{"compound": "bare W(110) slab", "system": "HfCl4 adsorbed on a full inhibitor layer of benzenethiol (bound by PhSH → C6H5S* + ½ H2; 2.0 per nm²), less one molecule per cell,, 1.48 nm² supercell, gas pressure 10 Pa", "method": "transition-state theory on optB88-vdW//r²SCAN+rVV10", "remark": "not checked against measurements; with estimated vibrations", "log10 of the equilibrium fractional coverage by the intact molecule, ignoring reactions (250 °C)": 0.0}
{"compound": "bare Ru(0001) slab", "system": "tris(tert-butoxy)(hydroxy)silane adsorbed on a full inhibitor layer of butanethiol (bound by BuSH → C4H9S* + ½ H2; 5.7 per nm²), 1.57 nm² supercell, gas pressure 10 Pa", "method": "transition-state theory on rev-vdW-DF2//r²SCAN+rVV10", "remark": "not checked against measurements; with estimated vibrations", "log10 of the equilibrium fractional coverage by the intact molecule, ignoring reactions (250 °C)": -10.5}
{"compound": "alpha-cristobalite SiO2(101) with 4.9 surface hydroxyls per nm² present as single silanols", "system": "(1-ethyl-1,4-cyclohexadiene)(ethylbenzene)ruthenium adsorbed, 1.63 nm² supercell, gas pressure 10 Pa", "method": "transition-state theory on ωB97M-V//r²SCAN+rVV10", "remark": "not checked against measurements", "log10 of the equilibrium fractional coverage by the intact molecule, ignoring reactions (250 °C)": -5.4}
{"compound": "amorphous HfO2 with a surface F density of 6.7 nm⁻²", "system": "tricarbonyl(trimethylenemethane)ruthenium adsorbed on a full inhibitor layer of butanethiol (bound by BuSH + F* → C4H9S* + HF; 4.2 per nm²), 1.19 nm² supercell, gas pressure 10 Pa", "method": "transition-state theory on optB88-vdW//r²SCAN+rVV10", "remark": "not checked against measurements; one patch of a glass that a learned potential made; the slab has a lower form; with estimated vibrations", "log10 of the equilibrium fractional coverage by the intact molecule, ignoring reactions (250 °C)": -6.0}
{"compound": "clean (100) surface of TiN", "system": "Mo(CO)6 adsorbed on a full inhibitor layer of CF3COOH (bound by CF3COOH → C2O2F3* + ½ H2; 5.6 per nm²), less one molecule per cell,, 1.78 nm² supercell, gas pressure 10 Pa", "method": "transition-state theory on optB88-vdW//r²SCAN+rVV10", "remark": "not checked against measurements; with estimated vibrations", "log10 of the equilibrium fractional coverage by the intact molecule, ignoring reactions (250 °C)": -4.8}
{"compound": "bare Cu(111) slab", "system": "(1-ethyl-1,4-cyclohexadiene)(ethylbenzene)ruthenium adsorbed on a full inhibitor layer of 3-hexyne (bound by hexyne → C6H9* + ½ H2; 2.7 per nm²), less one molecule per cell,, 1.48 nm² supercell, gas pressure 10 Pa", "method": "transition-state theory on rev-vdW-DF2//r²SCAN+rVV10", "remark": "not checked against measurements; with estimated vibrations", "log10 of the equilibrium fractional coverage by the intact molecule, ignoring reactions (250 °C)": -7.2}